DFT results

La2Ir3Al5 (space group Ibam) by DFT (r2SCAN) → reflectance (λ = 450 nm) 44 %, reflectance (λ = 550 nm) 43 %, reflectance (λ = 633 nm) 47 %, reflectance (λ = 650 nm) 47 %
Mg2Rh (space group Pnma) by DFT (r2SCAN) → reflectance (λ = 450 nm) 47 %, reflectance (λ = 550 nm) 53 %, reflectance (λ = 633 nm) 61 %, reflectance (λ = 650 nm) 62 %
Y2Rh2Sb (space group Immm) by DFT (r2SCAN) → reflectance (λ = 450 nm) 47 %, reflectance (λ = 550 nm) 48 %, reflectance (λ = 633 nm) 43 %, reflectance (λ = 650 nm) 42 %
Lu2NS (space group P6_3/mmc) by DFT (r2SCAN) → reflectance (λ = 450 nm) 27 %, reflectance (λ = 550 nm) 31 %, reflectance (λ = 633 nm) 35 %, reflectance (λ = 650 nm) 36 %
KHPo (space group Pm) by r2SCAN+rVV10 → reflectance (λ = 450 nm) 26 %, reflectance (λ = 550 nm) 39 %, reflectance (λ = 633 nm) 39 %, reflectance (λ = 650 nm) 39 %
NbMnP (space group P-62m) by DFT (r2SCAN) → reflectance (λ = 450 nm) 52 %, reflectance (λ = 550 nm) 54 %, reflectance (λ = 633 nm) 57 %, reflectance (λ = 650 nm) 57 %
Y2Ni4AsP3 (space group P-4m2) by DFT (r2SCAN) → reflectance (λ = 450 nm) 47 %, reflectance (λ = 550 nm) 48 %, reflectance (λ = 633 nm) 47 %, reflectance (λ = 650 nm) 47 %
La2AgZn16 (space group R3m) by DFT (r2SCAN) → reflectance (λ = 450 nm) 68 %, reflectance (λ = 550 nm) 66 %, reflectance (λ = 633 nm) 64 %, reflectance (λ = 650 nm) 64 %
TbAsS (space group Pnma) by DFT (r2SCAN) → reflectance (λ = 450 nm) 37 %, reflectance (λ = 550 nm) 44 %, reflectance (λ = 633 nm) 48 %, reflectance (λ = 650 nm) 48 %
VPd6Pt2 (space group Fmmm) by DFT (r2SCAN) → reflectance (λ = 450 nm) 73 %, reflectance (λ = 550 nm) 75 %, reflectance (λ = 633 nm) 76 %, reflectance (λ = 650 nm) 76 %
Sr3PtIn (space group C2/m) by DFT (r2SCAN) → reflectance (λ = 450 nm) 49 %, reflectance (λ = 550 nm) 53 %, reflectance (λ = 633 nm) 55 %, reflectance (λ = 650 nm) 55 %
SnBi (space group P4/nmm) by r2SCAN+rVV10 → reflectance (λ = 450 nm) 67 %, reflectance (λ = 550 nm) 62 %, reflectance (λ = 633 nm) 65 %, reflectance (λ = 650 nm) 66 %
La2Ag3ZnGa4 (space group P-4m2) by DFT (r2SCAN) → reflectance (λ = 450 nm) 47 %, reflectance (λ = 550 nm) 54 %, reflectance (λ = 633 nm) 57 %, reflectance (λ = 650 nm) 57 %
Er5Pt3 (space group P6_3/mcm) by DFT (r2SCAN) → reflectance (λ = 450 nm) 55 %, reflectance (λ = 550 nm) 57 %, reflectance (λ = 633 nm) 58 %, reflectance (λ = 650 nm) 58 %
Na3PdH4 (space group Pmn2_1) by DFT (r2SCAN) → reflectance (λ = 450 nm) 11 %, reflectance (λ = 550 nm) 35 %, reflectance (λ = 633 nm) 38 %, reflectance (λ = 650 nm) 37 %
TiMo15 (space group Cmmm) by DFT (r2SCAN) → reflectance (λ = 450 nm) 59 %, reflectance (λ = 550 nm) 60 %, reflectance (λ = 633 nm) 61 %, reflectance (λ = 650 nm) 61 %
Ca8AuIn2 (space group C2/m) by DFT (r2SCAN) → reflectance (λ = 450 nm) 54 %, reflectance (λ = 550 nm) 55 %, reflectance (λ = 633 nm) 59 %, reflectance (λ = 650 nm) 61 %
Ca2In3Ge2 (space group Cmmm) by DFT (r2SCAN) → reflectance (λ = 450 nm) 57 %, reflectance (λ = 550 nm) 66 %, reflectance (λ = 633 nm) 70 %, reflectance (λ = 650 nm) 70 %
Sc6Ru5Pt (space group Cmmm) by DFT (r2SCAN) → reflectance (λ = 450 nm) 38 %, reflectance (λ = 550 nm) 42 %, reflectance (λ = 633 nm) 41 %, reflectance (λ = 650 nm) 41 %
Cu2PtGa (space group F-43m) by DFT (r2SCAN) → reflectance (λ = 450 nm) 48 %, reflectance (λ = 550 nm) 60 %, reflectance (λ = 633 nm) 66 %, reflectance (λ = 650 nm) 73 %
YCu2GaAl (space group Imm2) by DFT (r2SCAN) → reflectance (λ = 450 nm) 42 %, reflectance (λ = 550 nm) 42 %, reflectance (λ = 633 nm) 61 %, reflectance (λ = 650 nm) 64 %
Ba4PdSi3 (space group Pmm2) by DFT (r2SCAN) → reflectance (λ = 450 nm) 41 %, reflectance (λ = 550 nm) 43 %, reflectance (λ = 633 nm) 43 %, reflectance (λ = 650 nm) 43 %
PtIn3Ga (space group C2/m) by DFT (r2SCAN) → reflectance (λ = 450 nm) 72 %, reflectance (λ = 550 nm) 73 %, reflectance (λ = 633 nm) 72 %, reflectance (λ = 650 nm) 72 %
ScAgSn (space group P63mc) by DFT (r2SCAN) → reflectance (λ = 450 nm) 48 %, reflectance (λ = 550 nm) 51 %, reflectance (λ = 633 nm) 58 %, reflectance (λ = 650 nm) 58 %
Y4CNSe2 (space group P2/m) by DFT (r2SCAN) → reflectance (λ = 450 nm) 27 %, reflectance (λ = 550 nm) 28 %, reflectance (λ = 633 nm) 26 %, reflectance (λ = 650 nm) 25 %
Sc3AuAl2 (space group P4/mmm) by DFT (r2SCAN) → reflectance (λ = 450 nm) 49 %, reflectance (λ = 550 nm) 55 %, reflectance (λ = 633 nm) 57 %, reflectance (λ = 650 nm) 57 %
LaNiRhGaP (space group P4/nmm) by DFT (r2SCAN) → reflectance (λ = 450 nm) 41 %, reflectance (λ = 550 nm) 45 %, reflectance (λ = 633 nm) 51 %, reflectance (λ = 650 nm) 52 %
Sc3Ni4Ge2Si2 (space group Immm) by DFT (r2SCAN) → reflectance (λ = 450 nm) 47 %, reflectance (λ = 550 nm) 49 %, reflectance (λ = 633 nm) 49 %, reflectance (λ = 650 nm) 49 %
Ba3Pd2Zn4 (space group C2/m) by DFT (r2SCAN) → reflectance (λ = 450 nm) 48 %, reflectance (λ = 550 nm) 58 %, reflectance (λ = 633 nm) 62 %, reflectance (λ = 650 nm) 62 %
RuCuGa2 (space group P4/mmm) by DFT (r2SCAN) → reflectance (λ = 450 nm) 43 %, reflectance (λ = 550 nm) 48 %, reflectance (λ = 633 nm) 54 %, reflectance (λ = 650 nm) 55 %
SrMgPt2Ga2 (space group P-3m1) by DFT (r2SCAN) → reflectance (λ = 450 nm) 43 %, reflectance (λ = 550 nm) 66 %, reflectance (λ = 633 nm) 58 %, reflectance (λ = 650 nm) 59 %
Y5Bi4Te (space group I4/m) by r2SCAN+rVV10 → reflectance (λ = 450 nm) 39 %, reflectance (λ = 550 nm) 40 %, reflectance (λ = 633 nm) 39 %, reflectance (λ = 650 nm) 39 %